Computed values

Compound	Space group	Method	Remark	Highest zone-center phonon frequency [cm⁻¹]
Bi2Cu2O2TeSe	P4mm	r2SCAN	without LO-TO splitting	396
BaCuScSe3	Cmcm	r2SCAN	without LO-TO splitting	248